First-principles data

When AlWTaTi(110) surface in F-43m (t$_{film}$ = 9.0 Å) is calculated with DFT (PBEsol), the surface energy is 2.39 J/m².
When Pt$_7$V(100) surface in I4/mmm (t$_{film}$ = 9.7 Å) is calculated with DFT-LDA (remark: doubtful: it includes the strain energy of another functional's geometry), the surface energy is 2.79 J/m².